Computed values

| formula | symmetry | case | theory | remark | result |
|---|---|---|---|---|---|
| body-centred cubic W(110) / melt-quenched Ti3SiN4 / body-centred cubic W(110) structure with a Ti3SiN4 thickness near 10 Å | - | mean over 3 small models, layers listed bottom up, close-packed rows aligned | DFT (r2SCAN) | this method missed its lab check; a learned potential made the glass | W_sep,rigid at the weakest cut 3.92 J m-2; W_sep (relaxed) at the weakest rigid cut 2.55 J m-2 |
| body-centred cubic Mo(110) / melt-quenched MoO2 / body-centred cubic Mo(110) structure with a MoO2 thickness near 10 Å | - | energetically most favorable of 3 small supercell samples, bottom-to-top layer order, in-plane alignment with close-packed rows parallel | DFT (r2SCAN) | this method missed its lab check; a learned potential made the glass; the film has reacted with the leads | W_sep,rigid at the weakest cut 2.99 J m-2; W_sep (relaxed) at the weakest rigid cut 1.09 J m-2; rigid work of separation between the lower Mo and the MoO2 7.33 J m-2; rigid work of separation between the MoO2 and the upper Mo 6.39 J m-2 |
| the fcc Ir(111) / about 20 Å of melt-quenched TaN / fcc Ir(111) junction | - | the lowest in energy of 3 small samples, listed from the bottom up, close-packed rows parallel, the two leads aligned | DFT-PBEsol | the same calculation in r2SCAN missed its lab check; a learned potential made the glass | W_sep,rigid at the weakest cut 4.27 J m-2; W_sep (relaxed) at the weakest rigid cut 4.02 J m-2; rigid work of separation between the lower Ir and the TaN 6.20 J m-2; rigid work of separation between the TaN and the upper Ir 6.27 J m-2 |
| MnP-type NiSi(010) / about 10 Å of melt-quenched TaN / MnP-type NiSi(010) junction | - | energetically most favorable of 3 small supercell samples, bottom-to-top layer order, in-plane alignment with close-packed rows parallel | DFT (r2SCAN) | this method missed its lab check; a learned potential made the glass | W_sep,rigid at the weakest cut 3.51 J m-2; W_sep (relaxed) at the weakest rigid cut 2.53 J m-2; rigid work of separation (between the lower NiSi and the TaN) 4.11 J/m²; rigid work of separation (between the TaN and the upper NiSi) 3.51 J/m² |
| fcc Rh(111) leads across roughly 5 Å of liquid-quenched TaN | - | lowest-energy configuration among 3 small samples, ordered bottom → top, parallel close-packed directions, leads aligned to each other | DFT (r2SCAN) | this method missed its lab check; a learned potential made the glass; it has moments that may be an artifact | W_sep,rigid at the weakest cut 3.65 J m-2; W_sep (relaxed) at the weakest rigid cut 3.47 J m-2; rigid work of separation between the lower Rh and the TaN 5.67 J m-2; rigid work of separation between the TaN and the upper Rh 4.93 J m-2 |
| fcc Ir(111) leads across roughly 10 Å of liquid-quenched Ta3SiN2 | - | mean of 3 small samples, listed from the bottom up, close-packed rows parallel, the two leads aligned | DFT (r2SCAN) | this method missed its lab check; a learned potential made the glass | W_sep,rigid at the weakest cut 3.87 J m-2; W_sep (relaxed) at the weakest rigid cut 3.64 J m-2 |
| CsCl-type NiAl(110) / about 10 Å of melt-quenched Ti3SiN4 / CsCl-type NiAl(110) junction | - | energetically most favorable of 3 small supercell samples, bottom-to-top layer order, in-plane alignment with close-packed rows parallel | DFT-PBEsol | the same calculation in r2SCAN missed its lab check; a learned potential made the glass | W_sep,rigid at the weakest cut 2.77 J m-2; W_sep (relaxed) at the weakest rigid cut 2.14 J m-2; rigid work of separation (between the lower NiAl and the Ti3SiN4) 3.94 J/m²; rigid work of separation (between the Ti3SiN4 and the upper NiAl) 3.08 J/m² |
| body-centred cubic Mo(110) / melt-quenched Ti2ON / body-centred cubic Mo(110) structure with a Ti2ON thickness near 10 Å | - | energetically most favorable of 3 small supercell samples, bottom-to-top layer order, in-plane alignment with close-packed rows parallel | RPBE | the same calculation in r2SCAN missed its lab check; a learned potential made the glass | W_sep,rigid at the weakest cut 3.65 J m-2; W_sep (relaxed) at the weakest rigid cut 3.05 J m-2; rigid work of separation between the lower Mo and the Ti2ON 3.83 J m-2; rigid work of separation between the Ti2ON and the upper Mo 3.65 J m-2 |
| body-centred cubic Mo(110) / melt-quenched W5Si3 / body-centred cubic Mo(110) structure with a W5Si3 thickness near 10 Å | - | energetically most favorable of 3 small supercell samples, bottom-to-top layer order, in-plane alignment with close-packed rows parallel | RPBE | the same calculation in r2SCAN missed its lab check; a learned potential made the glass; the film is partly ordered | W_sep,rigid at the weakest cut 4.22 J m-2; W_sep (relaxed) at the weakest rigid cut 3.34 J m-2; rigid work of separation between the lower Mo and the W5Si3 4.89 J m-2; rigid work of separation between the W5Si3 and the upper Mo 4.80 J m-2 |
| CsCl-type RhAl(110) / about 10 Å of melt-quenched TaN / CsCl-type RhAl(110) junction | - | energetically most favorable of 3 small supercell samples, bottom-to-top layer order, in-plane alignment with close-packed rows parallel | DFT (r2SCAN) | this method missed its lab check; a learned potential made the glass | W_sep,rigid at the weakest cut 2.71 J m-2; W_sep (relaxed) at the weakest rigid cut 1.90 J m-2; rigid work of separation (between the lower RhAl and the TaN) 2.71 J/m²; rigid work of separation (between the TaN and the upper RhAl) 4.01 J/m² |
| fcc Ir(111) leads across roughly 15 Å of liquid-quenched TiN | - | lowest-energy configuration among 3 small samples, ordered bottom → top, parallel close-packed directions, leads aligned to each other | DFT (r2SCAN) | this method missed its lab check; a learned potential made the glass | W_sep,rigid at the weakest cut 3.95 J m-2; W_sep (relaxed) at the weakest rigid cut 3.31 J m-2; rigid work of separation between the lower Ir and the TiN 5.48 J m-2; rigid work of separation between the TiN and the upper Ir 4.50 J m-2 |
| hcp Ru(0001) / ~10 Å melt-quenched W2C / hcp Ru(0001) junction | - | energetically most favorable of 3 small supercell samples, bottom-to-top layer order, in-plane alignment with close-packed rows parallel | RPBE | the same calculation in r2SCAN missed its lab check; a learned potential made the glass; the film has reacted with the leads | W_sep,rigid at the weakest cut 4.57 J m-2; W_sep (relaxed) at the weakest rigid cut 3.99 J m-2; rigid work of separation between the lower Ru and the W2C 4.62 J m-2; rigid work of separation between the W2C and the upper Ru 4.91 J m-2 |
| body-centred cubic Mo(110) / melt-quenched W2C / body-centred cubic Mo(110) structure with a W2C thickness near 10 Å | - | energetically most favorable of 3 small supercell samples, bottom-to-top layer order, in-plane alignment with close-packed rows parallel | DFT-PBEsol | the same calculation in r2SCAN missed its lab check; a learned potential made the glass; the film has reacted with the leads | W_sep,rigid at the weakest cut 6.14 J m-2; W_sep (relaxed) at the weakest rigid cut 5.22 J m-2; rigid work of separation between the lower Mo and the W2C 7.04 J m-2; rigid work of separation between the W2C and the upper Mo 6.90 J m-2 |
| hcp Ru(0001) / ~10 Å melt-quenched W2B / hcp Ru(0001) junction | - | energetically most favorable of 3 small supercell samples, bottom-to-top layer order, in-plane alignment with close-packed rows parallel | DFT (r2SCAN) | this method missed its lab check; a learned potential made the glass; the film has reacted with the leads; it has moments that may be an artifact | W_sep,rigid at the weakest cut 5.37 J m-2; W_sep (relaxed) at the weakest rigid cut 4.96 J m-2; rigid work of separation between the lower Ru and the W2B 6.19 J m-2; rigid work of separation between the W2B and the upper Ru 5.73 J m-2 |
| body-centred cubic Mo(110) / melt-quenched TiN / body-centred cubic Mo(110) structure with a TiN thickness near 10 Å | - | energetically most favorable of 3 small supercell samples, bottom-to-top layer order, in-plane alignment with close-packed rows parallel | DFT (r2SCAN) | this method missed its lab check; a learned potential made the glass; the film has reacted with the leads | W_sep,rigid at the weakest cut 4.89 J m-2; W_sep (relaxed) at the weakest rigid cut 3.26 J m-2; rigid work of separation between the lower Mo and the TiN 6.79 J m-2; rigid work of separation between the TiN and the upper Mo 4.99 J m-2 |
| magnesium aluminum oxide (MgAl2O4) | Fd-3m, no. 227 | brittle cleavage parallel to the (311) crystallographic plane, spinel structure, a cut that shares one atomic plane's atoms between the two sides, with O outermost on both sides | r2SCAN+rVV10 on r2SCAN geometries | not checked against measurements; may depend on the slab's thickness; this cut was chosen for its relaxed work, and a flat one may break fewer bonds | unrelaxed cleavage energy (total for both faces) 6.14 J m-2 |
| Si-terminated fluorite NiSi2(111) / about 10 Å of melt-quenched TiN / Si-terminated fluorite NiSi2(111) junction | - | lowest-energy structure out of 3 small models, stacking bottom to top, close-packed rows parallel, leads twin-related to each other | RPBE | the same calculation in r2SCAN missed its lab check; a learned potential made the glass | W_sep,rigid at the weakest cut 1.83 J m-2; W_sep (relaxed) at the weakest rigid cut 1.62 J m-2; rigid work of separation (between the lower NiSi2 and the TiN) 2.16 J/m²; rigid work of separation (between the TiN and the upper NiSi2) 2.45 J/m² |
| the bcc W(110) / about 10 Å of melt-quenched Ta2N / bcc W(110) junction | - | the lowest in energy of 3 small samples, listed from the bottom up, close-packed rows parallel | DFT (r2SCAN) | this method missed its lab check; a learned potential made the glass; the film is partly ordered; it has moments that may be an artifact | W_sep,rigid at the weakest cut 5.30 J m-2; W_sep (relaxed) at the weakest rigid cut 3.98 J m-2; rigid work of separation between the lower W and the Ta2N 6.16 J m-2; rigid work of separation between the Ta2N and the upper W 5.85 J m-2 |
| CsCl-type RuAl(110) / about 5 Å of melt-quenched TiN / CsCl-type RuAl(110) junction | - | energetically most favorable of 3 small supercell samples, bottom-to-top layer order, in-plane alignment with close-packed rows parallel | DFT (r2SCAN) | this method missed its lab check; a learned potential made the glass; the film has reacted with the leads | W_sep,rigid at the weakest cut 3.66 J m-2; W_sep (relaxed) at the weakest rigid cut 2.40 J m-2; rigid work of separation (between the lower RuAl and the TiN) 3.66 J/m²; rigid work of separation (between the TiN and the upper RuAl) 4.01 J/m² |
| body-centred cubic Mo(110) / melt-quenched W2N / body-centred cubic Mo(110) structure with a W2N thickness near 10 Å | - | mean over 3 small models, layers listed bottom up, close-packed rows aligned | DFT (r2SCAN) | this method missed its lab check; a learned potential made the glass; the film has reacted with the leads | W_sep,rigid at the weakest cut 5.05 J m-2; W_sep (relaxed) at the weakest rigid cut 3.50 J m-2 |
| B20 CoSi(001) / about 10 Å of melt-quenched TaN / B20 CoSi(001) junction | - | energetically most favorable of 3 small supercell samples, bottom-to-top layer order, in-plane alignment with close-packed rows parallel | DFT-PBEsol | the same calculation in r2SCAN missed its lab check; a learned potential made the glass | W_sep,rigid at the weakest cut 4.75 J m-2; W_sep (relaxed) at the weakest rigid cut 4.11 J m-2; rigid work of separation (between the lower CoSi and the TaN) 4.57 J/m²; rigid work of separation (between the TaN and the upper CoSi) 4.85 J/m² |
| Al-terminated θ-CuAl2(110) / about 5 Å of melt-quenched TaN / Al-terminated θ-CuAl2(110) junction | - | energetically most favorable of 3 small supercell samples, bottom-to-top layer order, in-plane alignment with close-packed rows parallel | DFT-PBEsol | the same calculation in r2SCAN missed its lab check; a learned potential made the glass; the film has reacted with the leads | W_sep,rigid at the weakest cut 2.64 J m-2; W_sep (relaxed) at the weakest rigid cut 2.55 J m-2; rigid work of separation (between the lower CuAl2 and the TaN) 3.80 J/m²; rigid work of separation (between the TaN and the upper CuAl2) 3.03 J/m² |
| Zn | P63/mmc | cleavage on the (10-10) plane, cut between atomic planes 1.51 Å apart | DFT (r2SCAN) | not checked against measurements | unrelaxed cleavage energy (total for both faces) 2.03 J m-2; σ_max of the rigid traction–separation curve 15.8 GPa; opening displacement at peak traction 0.53 angstrom; rigid W_sep per broken bond 0.27 eV |
| CsCl-type NiAl(110) / about 10 Å of melt-quenched W2C / CsCl-type NiAl(110) junction | - | energetically most favorable of 3 small supercell samples, bottom-to-top layer order, in-plane alignment with close-packed rows parallel | DFT (r2SCAN) | this method missed its lab check; a learned potential made the glass; the film is partly ordered | W_sep,rigid at the weakest cut 3.50 J m-2; W_sep (relaxed) at the weakest rigid cut 3.21 J m-2; rigid work of separation (between the lower NiAl and the W2C) 4.29 J/m²; rigid work of separation (between the W2C and the upper NiAl) 3.51 J/m² |